Computed values

At the DFT-r2SCAN level, NiSi [Pnma] (MnP prototype, b < a < c setting, [100] tensile loading, other stresses relaxed to zero) (remark: this method missed its lab check; not well converged with the k-mesh, so an early peak may not be real) shows a normalised ideal strength σ<sub>id</sub>/E of 0.029.